DFT results

AlCp adsorbed on Al/Ru-terminated RuAl(110) | detailed balance with unit sticking on optB88-vdW//rev-vdW-DF2 (remark: the same calculation in rev-vdW-DF2 missed its lab check on binding energies; an adsorbate's ring lies on the surface, and has nearly left its metal) | log10 k_des (s⁻¹) at 200 °C -11.8 | log10 k_des (s⁻¹) at 300 °C -6.7 | log10 k_des (s⁻¹) at 400 °C -3.1
N(CH3)3 on the (001) face of Al/Cu-terminated η2-CuAl in the b < c < a setting | detailed balance with unit sticking on rev-vdW-DF2 (remark: this method missed its lab check on binding energies) | log10 k_des (s⁻¹) at 200 °C 4.7 | log10 k_des (s⁻¹) at 300 °C 6.7 | log10 k_des (s⁻¹) at 400 °C 8.2
Rh(MeCp)(chd) adsorbed on Rh(100), chd: 1,3-cyclohexadiene | detailed balance with unit sticking on r2SCAN+rVV10//rev-vdW-DF2 (remark: the same calculation in rev-vdW-DF2 missed its lab check on binding energies; an adsorbed state has a lower form, perhaps behind a barrier) | log10 k_des (s⁻¹) at 200 °C -6.0 | log10 k_des (s⁻¹) at 300 °C -2.0 | log10 k_des (s⁻¹) at 400 °C 0.8
AlH(CH3)2 adsorbed on the (10-11) facet of Ni2Al3 with Al as the terminating layer | detailed balance with unit sticking on r2SCAN+rVV10//rev-vdW-DF2 (remark: the same calculation in rev-vdW-DF2 missed its lab check on binding energies) | log10 k_des (s⁻¹) at 200 °C -2.9 | log10 k_des (s⁻¹) at 300 °C 0.6 | log10 k_des (s⁻¹) at 400 °C 2.9
AlH(CH3)Cl adsorbed on the (100) facet of NiAl with Al as the terminating layer | detailed balance with unit sticking on optB88-vdW//rev-vdW-DF2 (remark: the same calculation in rev-vdW-DF2 missed its lab check on binding energies) | log10 k_des (s⁻¹) at 200 °C -9.0 | log10 k_des (s⁻¹) at 300 °C -4.4 | log10 k_des (s⁻¹) at 400 °C -1.2
Al(C2H5)3 adsorbed on the Al/Cu-terminated (101) surface of θ-CuAl2 | detailed balance with unit sticking on rev-vdW-DF2 (remark: this method missed its lab check on binding energies; some starts fell apart, so it may be short-lived) | log10 k_des (s⁻¹) at 200 °C 6.1 | log10 k_des (s⁻¹) at 300 °C 8.1 | log10 k_des (s⁻¹) at 400 °C 9.5
CH3CHCH2 adsorbed on Si/Ti-terminated C54-TiSi2(131) (axes a < b < c) | detailed balance with unit sticking on r2SCAN+rVV10//rev-vdW-DF2 (remark: the same calculation in rev-vdW-DF2 missed its lab check on binding energies) | log10 k_des (s⁻¹) at 200 °C 3.4 | log10 k_des (s⁻¹) at 300 °C 6.0 | log10 k_des (s⁻¹) at 400 °C 7.7
SiClF3 adsorbed on CoSi2(110) exposing both Co and Si atoms | detailed balance with unit sticking on r2SCAN+rVV10//rev-vdW-DF2 (remark: the same calculation in rev-vdW-DF2 missed its lab check on binding energies) | log10 k_des (s⁻¹) at 200 °C 12.2 | log10 k_des (s⁻¹) at 300 °C 12.7 | log10 k_des (s⁻¹) at 400 °C 13.0